DFT results

tetragonal thulium silver selenide (TmAgSe2) (P-42_1m, tetragonal)
functional: MACE-MPA-0 (machine-learned potential)
G_H: 26.89 GPa
Hill Young's modulus E_H: 68.17 GPa
stiffness matrix element C11: 80.29 GPa
stiffness matrix element C12: 34.80 GPa
stiffness matrix element C13: 33.82 GPa
stiffness matrix element C33: 74.99 GPa

trigonal sodium silver thallium selenide (NaAg2TlSe2) (P-3m1, trigonal)
functional: PET-OMat-S (machine-learned potential)
G_H: 12.38 GPa
Hill Young's modulus E_H: 32.75 GPa
stiffness matrix element C11: 76.48 GPa
stiffness matrix element C12: 43.46 GPa
stiffness matrix element C13: 19.01 GPa
stiffness matrix element C33: 24.54 GPa

cubic platinum silicide (Pt7Si) (Fm-3m, cubic)
functional: PET-OMAD-S (machine-learned potential)
G_H: 49.74 GPa
Hill Young's modulus E_H: 140.0 GPa
stiffness matrix element C11: 299.1 GPa
stiffness matrix element C12: 230.4 GPa
stiffness matrix element C44: 63.77 GPa
isotropic Poisson ratio (VRH): 0.408

Pd8Zn2Pb (C2/m)
functional: PET-OMat-S (machine-learned potential)
G_H: 38.26 GPa
Hill Young's modulus E_H: 104.9 GPa
isotropic Poisson ratio (VRH): 0.371
polycrystalline longitudinal sound velocity: 4.055 km s⁻¹
polycrystalline shear wave velocity: 1.836 km s⁻¹
Debye characteristic temperature from elastic data: 245.6 K

TaWCo3Al3 (Pmm2)
functional: r2SCAN meta-GGA
remark: doubtful
G_H: 78.58 GPa
Hill Young's modulus E_H: 206.2 GPa
orbital moment of the most magnetic element: 0.078 μ_B
isotropic Poisson ratio (VRH): 0.312
polycrystalline longitudinal sound velocity: 5.505 km s⁻¹
polycrystalline shear wave velocity: 2.878 km s⁻¹

rhombohedral Mo6Al7 intermetallic (R-3m, rhombohedral)
functional: EAM (force field)
remark: doubtful: it relaxed to a cell whose proportions differ from the given one's by over 8%
G_H: 68.03 GPa
Hill Young's modulus E_H: 179.6 GPa
stiffness matrix element C11: 268.7 GPa
stiffness matrix element C12: 127.5 GPa
stiffness matrix element C13: 109.4 GPa
stiffness matrix element C33: 264.2 GPa

rhombohedral Nb3Si4C7 (R3m, rhombohedral)
functional: SevenNet-0 (machine-learned potential)
G_H: 70.20 GPa
Hill Young's modulus E_H: 188.9 GPa
stiffness matrix element C11: 316.0 GPa
stiffness matrix element C12: 140.2 GPa
stiffness matrix element C13: 141.5 GPa
stiffness matrix element C33: 363.6 GPa

rhombohedral cesium rubidium mercury antimonide (Cs2Rb2HgSb2) (R-3m, rhombohedral), at the lattice parameters of Cs2K2HgSb2
functional: DFT (PBEsol)
G_H: 5.31 GPa
Hill Young's modulus E_H: 14.08 GPa
stiffness matrix element C11: 21.07 GPa
stiffness matrix element C12: 9.46 GPa
stiffness matrix element C13: 7.61 GPa